Crystal & Symmetry & Case & Method & Result \\
\hline
ordered GaP$_{0.5}$As$_{0.5}$ & C2 & - & GGA-PBE & mean atomic volume 22 Å³/atom \\
Ga4TeSe3 & P3m1 & S substituting for Se (site 2 of 3), 1 in 12 & HSE06@PBE & theoretical energy of the lowest unoccupied state relative to the highest occupied state 1.271 eV \\